Computed values

clean (100) surface of MgO, surface Mg atom (bonded to 5 O, and to O of the adsorbate; 0.1 Å above the adsorbate-free surface's top heavy atom; one of 2 alike) beside reacted HCOOH (split into CHO2 (on Mg) and H (on O)), at a coverage of 0.71/nm² by PBEsol ΔSCF on r2SCAN+rVV10 geometries (remark: its calibration, in a metal, may not carry over; other products may be lower) => binding energy E_b of the magnesium 2p3/2 level with respect to the vacuum level of the surface without adsorbates (calibrated to one measured line) 53.70 eV